Computed values

compound; case; method; remark; effective U of the defect [eV]
interstitial O in a-InGaZnO₄ at a reduced density of 4.75 g/cm³; at a site where it rests at charge 0 as a peroxide ion, with O bonded to Zn at 2.01 Å, In at 2.25 Å, and O bonded to Ga at 1.90 Å, In at 2.27 Å; DD-PBE0; "a learned potential made the glass; not checked against measurements, and a related check on crystals missed; a single hole may be bound too weakly; one site in one model; includes a lasting rearrangement of the glass; a lower form of another sort isn't counted"; -0.75